Simulation summary

Formula & Case & Method & Remark & Result \\
\hline
single gas-phase pair of neutral Li and As atoms & lowest electronic state found, the interaction energy over the bare nuclei's repulsion & scalar-relativistic r²SCAN & not checked against measurements & screening function (0.1 Å apart) 0.490; screening function (0.125 Å apart) 0.426; screening function (0.15 Å apart) 0.371; screening function (0.2 Å apart) 0.282; screening function (0.25 Å apart) 0.217; screening function (0.3 Å apart) 0.172 \\
single gas-phase pair of neutral Y and Pd atoms & lowest electronic state found, the interaction energy over the bare nuclei's repulsion & scalar-relativistic r²SCAN & not checked against measurements & screening function (0.3 Å apart) 0.124; screening function (0.35 Å apart) 0.0985; screening function (0.4 Å apart) 0.0795; screening function (0.45 Å apart) 0.0628; screening function (0.5 Å apart) 0.0505; screening function (0.6 Å apart) 0.0343 \\
single gas-phase pair of neutral Ag and Sb atoms & lowest electronic state found, the interaction energy over the bare nuclei's repulsion & scalar-relativistic r²SCAN & not checked against measurements & screening function (1.4 Å apart) 0.00188; screening function (1.5 Å apart) 0.00127; screening function (1.6 Å apart) 0.000847; screening function (1.8 Å apart) 0.000333; screening function (2 Å apart) 7.53e-05; screening function (2.2 Å apart) -5.21e-05 \\
an isolated pair of neutral In atoms & lowest electronic state found, the interaction energy over the bare nuclei's repulsion & scalar-relativistic r²SCAN & not checked against measurements & screening function (0.8 Å apart) 0.0156; screening function (0.9 Å apart) 0.0110; screening function (1 Å apart) 0.00798; screening function (1.1 Å apart) 0.00577; screening function (1.2 Å apart) 0.00406; screening function (1.3 Å apart) 0.00283 \\
single gas-phase pair of neutral Na and Au atoms & lowest electronic state found, the interaction energy over the bare nuclei's repulsion & scalar-relativistic r²SCAN & not checked against measurements & screening function (0.25 Å apart) 0.165; screening function (0.3 Å apart) 0.127; screening function (0.35 Å apart) 0.0997; screening function (0.4 Å apart) 0.0798; screening function (0.45 Å apart) 0.0644; screening function (0.5 Å apart) 0.0521 \\
an isolated pair of neutral S and Ag atoms & lowest electronic state found, the interaction energy over the bare nuclei's repulsion & scalar-relativistic r²SCAN & not checked against measurements & screening function (0.25 Å apart) 0.186; screening function (0.3 Å apart) 0.148; screening function (0.35 Å apart) 0.120; screening function (0.4 Å apart) 0.0959; screening function (0.45 Å apart) 0.0774; screening function (0.5 Å apart) 0.0633 \\
an isolated pair of neutral Ta and Au atoms & lowest electronic state found, the interaction energy over the bare nuclei's repulsion & scalar-relativistic r²SCAN & not checked against measurements & screening function (1 Å apart) 0.00366 \\
single gas-phase pair of neutral O and Bi atoms & lowest electronic state found, the interaction energy over the bare nuclei's repulsion & scalar-relativistic r²SCAN & not checked against measurements; lacks spin-orbit coupling, which matters here & screening function (0.9 Å apart) 0.0126; screening function (1 Å apart) 0.00874; screening function (1.1 Å apart) 0.00594; screening function (1.2 Å apart) 0.00377; screening function (1.3 Å apart) 0.00220; screening function (1.4 Å apart) 0.00110 \\
single gas-phase pair of neutral Rh and Pb atoms & lowest electronic state found, the interaction energy over the bare nuclei's repulsion & scalar-relativistic r²SCAN & not checked against measurements & screening function (0.4 Å apart) 0.0620; screening function (0.45 Å apart) 0.0487; screening function (0.5 Å apart) 0.0390; screening function (0.6 Å apart) 0.0261; screening function (0.7 Å apart) 0.0176; screening function (0.8 Å apart) 0.0119 \\
an isolated pair of neutral Rb and Ru atoms & lowest electronic state found, the interaction energy over the bare nuclei's repulsion & scalar-relativistic r²SCAN & not checked against measurements & screening function (0.3 Å apart) 0.127; screening function (0.35 Å apart) 0.0997; screening function (0.4 Å apart) 0.0808; screening function (0.45 Å apart) 0.0646; screening function (0.5 Å apart) 0.0512; screening function (0.6 Å apart) 0.0340 \\
single gas-phase pair of neutral Sc and Hg atoms & lowest electronic state found, the interaction energy over the bare nuclei's repulsion & scalar-relativistic r²SCAN & not checked against measurements & screening function (1.3 Å apart) 0.00266; screening function (1.4 Å apart) 0.00196; screening function (1.5 Å apart) 0.00145; screening function (1.6 Å apart) 0.00107; screening function (1.8 Å apart) 0.000563; screening function (2 Å apart) 0.000279 \\
single gas-phase pair of neutral Al and Rh atoms & lowest electronic state found, the interaction energy over the bare nuclei's repulsion & scalar-relativistic r²SCAN & not checked against measurements & screening function (0.5 Å apart) 0.0659; screening function (0.6 Å apart) 0.0449; screening function (0.7 Å apart) 0.0317; screening function (0.8 Å apart) 0.0227; screening function (0.9 Å apart) 0.0161; screening function (1 Å apart) 0.0112 \\
single gas-phase pair of neutral O and Hf atoms & lowest electronic state found, the interaction energy over the bare nuclei's repulsion & scalar-relativistic r²SCAN & not checked against measurements; lacks spin-orbit coupling, which matters here & screening function (0.8 Å apart) 0.0136; screening function (0.9 Å apart) 0.00855; screening function (1 Å apart) 0.00522; screening function (1.1 Å apart) 0.00294; screening function (1.2 Å apart) 0.00132; screening function (1.3 Å apart) 0.000161 \\
an isolated pair of neutral H and Hg atoms & lowest electronic state found, the interaction energy over the bare nuclei's repulsion & scalar-relativistic r²SCAN & not checked against measurements & screening function (0.7 Å apart) 0.0274; screening function (0.8 Å apart) 0.0185; screening function (0.9 Å apart) 0.0124; screening function (1 Å apart) 0.00806; screening function (1.1 Å apart) 0.00496; screening function (1.2 Å apart) 0.00278 \\
single gas-phase pair of neutral N and Xe atoms & lowest electronic state found, the interaction energy over the bare nuclei's repulsion & scalar-relativistic r²SCAN & not checked against measurements & screening function (1.8 Å apart) 0.000875; screening function (2 Å apart) 0.000746; screening function (2.2 Å apart) 0.000542; screening function (2.4 Å apart) 0.000320; screening function (2.6 Å apart) 0.000180; screening function (2.8 Å apart) 9.43e-05 \\
single gas-phase pair of neutral C and Hg atoms & lowest electronic state found, the interaction energy over the bare nuclei's repulsion & scalar-relativistic r²SCAN & not checked against measurements & screening function (1.1 Å apart) 0.00536; screening function (1.2 Å apart) 0.00359; screening function (1.3 Å apart) 0.00233; screening function (1.4 Å apart) 0.00144; screening function (1.5 Å apart) 0.000818; screening function (1.6 Å apart) 0.000390 \\
an isolated pair of neutral Ge and Pb atoms & lowest electronic state found, the interaction energy over the bare nuclei's repulsion & scalar-relativistic r²SCAN & not checked against measurements; lacks spin-orbit coupling, which matters here & screening function (1.1 Å apart) 0.00396; screening function (1.2 Å apart) 0.00272; screening function (1.3 Å apart) 0.00187; screening function (1.4 Å apart) 0.00127; screening function (1.5 Å apart) 0.000858; screening function (1.6 Å apart) 0.000562 \\
single gas-phase pair of neutral Ag and Hg atoms & lowest electronic state found, the interaction energy over the bare nuclei's repulsion & scalar-relativistic r²SCAN & not checked against measurements & screening function (0.9 Å apart) 0.00809; screening function (1 Å apart) 0.00574; screening function (1.1 Å apart) 0.00410; screening function (1.2 Å apart) 0.00293; screening function (1.3 Å apart) 0.00211; screening function (1.4 Å apart) 0.00150 \\
single gas-phase pair of neutral Ca and Ti atoms & lowest electronic state found, the interaction energy over the bare nuclei's repulsion & scalar-relativistic r²SCAN & not checked against measurements & screening function (0.2 Å apart) 0.267; screening function (0.25 Å apart) 0.212; screening function (0.3 Å apart) 0.167; screening function (0.35 Å apart) 0.133; screening function (0.4 Å apart) 0.106; screening function (0.45 Å apart) 0.0862 \\
single gas-phase pair of neutral Cr and Fe atoms & lowest electronic state found, the interaction energy over the bare nuclei's repulsion & scalar-relativistic r²SCAN & not checked against measurements & screening function (1.1 Å apart) 0.00351; screening function (1.2 Å apart) 0.00199; screening function (1.3 Å apart) 0.00107; screening function (1.4 Å apart) 0.000548; screening function (1.5 Å apart) 0.000292; screening function (1.6 Å apart) 0.000197 \\
an isolated pair of neutral Ga and Ba atoms & lowest electronic state found, the interaction energy over the bare nuclei's repulsion & scalar-relativistic r²SCAN & not checked against measurements & screening function (0.7 Å apart) 0.0227; screening function (0.8 Å apart) 0.0156; screening function (0.9 Å apart) 0.0107; screening function (1 Å apart) 0.00757; screening function (1.1 Å apart) 0.00549; screening function (1.2 Å apart) 0.00405 \\
single gas-phase pair of neutral Li and K atoms & lowest electronic state found, the interaction energy over the bare nuclei's repulsion & scalar-relativistic r²SCAN & not checked against measurements & screening function (2 Å apart) 0.00309; screening function (2.2 Å apart) 0.00182; screening function (2.4 Å apart) 0.000693; screening function (2.6 Å apart) -0.000295; screening function (2.8 Å apart) -0.00111 \\
single gas-phase pair of neutral C and Zr atoms & lowest electronic state found, the interaction energy over the bare nuclei's repulsion & scalar-relativistic r²SCAN & not checked against measurements; r2SCAN's free Zr atom has a configuration that isn't the lowest in CCSD(T) & screening function (1.3 Å apart) 0.000916; screening function (1.4 Å apart) -0.000453; screening function (1.5 Å apart) -0.00136 \\
single gas-phase pair of neutral Si and La atoms & lowest electronic state found, the interaction energy over the bare nuclei's repulsion & scalar-relativistic r²SCAN & not checked against measurements & screening function (0.25 Å apart) 0.180; screening function (0.3 Å apart) 0.143; screening function (0.35 Å apart) 0.113; screening function (0.4 Å apart) 0.0904; screening function (0.45 Å apart) 0.0734; screening function (0.5 Å apart) 0.0609 \\